gas-phase reaction Fe(CO)3 → Fe(CO)2 + CO by PBE0-D3(BJ) -> r(Fe-C), leaving ligand, reactant geometry 1.838 Å, summed Wiberg-Mayer bond order to the departing ligand 0.80, inverse compliance constant of the breaking bond 224 N/m, Bader charge of the leaving ligand in the reactant -0.24 e, ΔE_elec for dissociation into unrelaxed fragments 172 kJ/mol